When Li₂SiSe₃ (Imm2) is calculated with SG4, the hole mass (harmonic mean over directions) is 0.814 m_e. When Cd₂ZnO₃ (Cc) is calculated with r²SCAN+D4 (remark: doubtful: the gap is so narrow that the bands may be inverted), the hole mass (harmonic mean over directions) is 0.170 m_e. When Ba2HfPdO6 (Fm-3m) is calculated with rSCAN (remark: doubtful), the hole mass (harmonic mean over directions) is 2.675 m_e. When Ag₂LuGaSe₂Te₂ (C2) is calculated with MS-PBEl, the hole mass (harmonic mean over directions) is 0.679 m_e.